Calculated properties

A surface Ru atom (bonded to 2 H and 9 Ru; 1.2 Å below the adsorbate-free surface's top heavy atom) beside the adsorbed product of the step H2 → H* + H* (H2 dissociates at a bond to H) on O-precovered Ru(0001) (0.25 ML, hcp sites, 2×2) (coverage 0.99 per nm²) was studied in r²SCAN+rVV10 (remark: the product may have lower forms), where its Ru-H bond distance equals 1.83 Å, its minimum Ru–Ru bond length equals 2.59 Å and its longest Ru–Ru bond equals 2.74 Å.